r2SCAN+rVV10 run on clean W(110), reaction CHO2* → H* + CO2 at a full inhibitor layer of HCOOH (bound by HCOOH → CHO2* + ½ H2; 7.4 per nm²), simulation cell cross-section 1.48 nm² finished: QTAIM charge of the reacting C atom at the transition state = 1.57 e, QTAIM charge of the reacting H atom at the transition state = -0.18 e
r2SCAN+rVV10 run on clean Ru(0001), reaction HfCp(NMe2)3 → C11H22HfN3* + H* (by C-H scission; HfCp(NMe2)3 = (cyclopentadienyl)tris(dimethylamido)hafnium) at a full inhibitor layer of 1,3-dimethylimidazol-2-ylidene (bound by IMe → C5H7N2* + ½ H2; 3.8 per nm²), less one molecule per cell,, simulation cell cross-section 1.57 nm² finished: QTAIM charge of the reacting C atom at the transition state = 0.50 e, QTAIM charge of the reacting H atom at the transition state = -0.21 e